First-principles data

[r2SCAN+rVV10] Ni5SiTe2 [I4/mmm, no. 139]: ΔE_f = -0.3 eV per atom
[r2SCAN] MgHfZrN3 [C2/m]: bulk modulus = 225 GPa
[r2SCAN+rVV10] Br3K5O2 [C2/m, no. 12]: density = 2.58 g/cc, ΔE vs. competing phases = 36 meV per atom, atomisation energy per atom = 3.12 eV per atom
[r2SCAN] Ag6Cd3S3Sb4Se9 [R3, no. 146], temperature: 300: maximum directional lattice thermal conductivity at 300 K from the Boltzmann transport equation with r2SCAN = 0.36 W/(m K), lattice contribution to the thermal conductivity at 300 K (directional average, single isotope per element, r2SCAN + BTE) = 0.35 W/(m K), four-phonon contribution to the total scattering rate of heat-carrying phonons at 300 K (BTE, r2SCAN) = 28.6 %, phonon mean-free-path at a normalised accumulated thermal conductivity of 0.5 at 300 K (Peierls–Boltzmann equation, r²SCAN) = 26.4 nm, a-axis lattice thermal conductivity at 300 K (r2SCAN, phonon BTE) = 0.36 W/(m K), r2SCAN lattice thermal conductivity κ_L in the b direction at 300 K from the phonon Boltzmann equation = 0.36 W/(m K)
[r2SCAN+rVV10] In2Rh4Sb3Ta3 [P-43m, no. 215]: average volume per atom = 20 Å³ per atom
[r2SCAN] Al5LaMg7 (011) surface [Imm2, no. 44]: E_surf = 0.9 J m⁻²
[r2SCAN] Zr2OsPtSb2 [P-4m2]: density = 10.48 g/cc, ΔE vs. competing phases = -139 meV per atom, atomisation energy per atom = 5.98 eV per atom
[r2SCAN+rVV10] ClOSb [P4/nmm, no. 129]: calculated bandgap = 2.1 eV
[Boltzmann equation in PET-MAD, on a structure that the potential relaxed and DFT didn't] Be3MgTe4 [P-43m, no. 215], temperature: 300: off-diagonal fraction κ_OD/κ_L at 300 K (phonon Boltzmann transport, MLFF) = 0.91 %, MLIP-BTE ratio of four-phonon to total scattering for heat-conducting modes at T = 300 K = 9.8 %, MLIP-BTE mean free path Λ_50 at 50% thermal conductivity accumulation at 300 K = 109.5 nm, κ_L along a at 300 K (MLIP, BTE) = 21.58 W/(m K), bb component of the lattice thermal conductivity tensor at 300 K (BTE with MLIP force constants) = 21.58 W/(m K), c-axis κ_lat at 300 K from Boltzmann transport with a machine-learned force field = 21.58 W/(m K)
[r2SCAN+rVV10] Cs4P3RbSn [P21/c, no. 14]: average volume per atom = 36 Å³ per atom
[DD-r2SCANH with spin-orbit coupling] Al2N4SiZn [Pmc21, no. 26]: difference between the lowest direct and fundamental band gaps (E_dir − E_g) in DD-r2SCANH = 0.20 eV
[r2SCAN+rVV10] NbReSe4 [Pmma, no. 51], temperature: 300: c-axis lattice thermal conductivity at 300 K from the Boltzmann transport equation with r2SCAN = 34.01 W/(m K)